First-principles data

We ran HSE06 on r²SCAN geometries on an O atom (neighbours Ga at 1.85 Å (which has 4 O), Ga at 1.86 Å (4 O), Zn at 1.95 Å (3 O); 4.87 Å from the defect) at an O vacancy holding one H (charge 0; as H on metal; the missing O was bonded to 1 In and 3 Zn; nearest metals Zn at 1.8 Å, Zn at 1.9 Å, In at 2.1 Å, Zn at 2.3 Å and Zn at 3.4 Å) in low-density amorphous InGaZnO<sub>4</sub> (4.75 g/cm³) (remark: not checked against measurements; a learned potential made the glass; this form is never the stable one in HSE06) and found that its isotropic ¹⁷O hyperfine coupling is -68.1 MHz, its principal ¹⁷O hyperfine value (smallest in size) is -58.8 MHz, its principal ¹⁷O hyperfine value (middle in size) is -59.0 MHz and its principal ¹⁷O hyperfine value (largest in size) is -86.4 MHz.